Calculated properties

formula; space group; case; functional; remark; result
GaN; -; vacancy-boron pair (V_N–B_Ga), net spin 1 μB at charge +2 and 0 μB at charge +1, in a metastable form at charge +1; DFT-HSE06; "one charge is never the lowest (negative U); such values missed their lab check"; "Franck–Condon relaxation energy in charge state +2 after a vertical transition from charge state +1 0.92 eV; mean number of phonons emitted (Huang–Rhys factor) on relaxing in charge state +2 from the charge +1 geometry 39; effective phonon energy ħΩ in charge state +2, along the +2/+1 configuration coordinate 21 meV; Franck–Condon relaxation energy in charge state +1 after a vertical transition from charge state +2 1.03 eV; mean number of phonons emitted (Huang–Rhys factor) on relaxing in charge state +1 from the charge +2 geometry 38; effective phonon energy ħΩ in charge state +1, along the +2/+1 configuration coordinate 25 meV"
monoclinic HfO2; P21/c; Ca on Hf's site next to a vacancy of O, on the O site with 3 Hf neighbours at a mean 2.08 Å, net spin 0 μB at charge +2 and 1 μB at charge +1, in a metastable form at charge +2; HISS; "may be a broken-symmetry spin state; one charge is never the lowest (negative U); from an extrapolated curve; such values missed their lab check"; "Franck–Condon relaxation energy in charge state +2 after a vertical transition from charge state +1 1.35 eV; mean number of phonons emitted (Huang–Rhys factor) on relaxing in charge state +2 from the charge +1 geometry 43"
β-Ga2O3; -; arsenic-on-gallium substitution (As_Ga), on the Ga site with 6 O neighbours at a mean 2.00 Å, net spin 1 μB at charge +1 and 0 μB at charge 0, in a metastable form at charge +1; DFT-HSE06; "one charge is never the lowest (negative U); such values missed their lab check"; "Franck–Condon relaxation energy in charge state +1 after a vertical transition from charge state 0 1.25 eV; mean number of phonons emitted (Huang–Rhys factor) on relaxing in charge state +1 from the charge 0 geometry 28; effective phonon energy ħΩ in charge state +1, along the +1/0 configuration coordinate 39 meV; Franck–Condon relaxation energy in charge state 0 after a vertical transition from charge state +1 1.25 eV; mean number of phonons emitted (Huang–Rhys factor) on relaxing in charge state 0 from the charge +1 geometry 30; effective phonon energy ħΩ in charge state 0, along the +1/0 configuration coordinate 36 meV"
theta-Al2O3; -; oxygen-site vacancy (V_O), on the O site with 3 Al neighbours at a mean 1.83 Å, net spin 0 μB at charge +2 and 1 μB at charge +1; DFT-r2SCAN; "one charge is never the lowest (negative U); such values missed their lab check"; "Franck–Condon relaxation energy in charge state +2 after a vertical transition from charge state +1 2.38 eV; Franck–Condon relaxation energy in charge state +1 after a vertical transition from charge state +2 2.24 eV"
Si; -; antimony-carbon pair (Sb_Si–C_Si), net spin 0 μB at charge +1 and 1 μB at charge 0; HISS; "the pair isn't bound at some charges; from an extrapolated curve; such values missed their lab check"; "Franck–Condon relaxation energy in charge state 0 after a vertical transition from charge state +1 0.39 eV; mean number of phonons emitted (Huang–Rhys factor) on relaxing in charge state 0 from the charge +1 geometry 18"